First-principles data

| Compound | System | Theory | Calculated band gap E_g [eV] |
|---|---|---|---|
| ε-Ti2N | [110], [001] shear strain component = +1.5% | HSE06 | 0.00 |